Simulation summary

Calculations on the gas-phase abstraction Co(tmeda)Cl2 + H → Co(tmeda)Cl + HCl (tmeda: tetramethylethylenediamine) with ωB97X-D3(BJ) yield a Hirshfeld charge q(Co) in the first product of -0.02 e, a H-Cl distance (new bond, second product) of 1.28 Å and a second-product Mayer bond order for the newly created H–Cl bond of 0.99.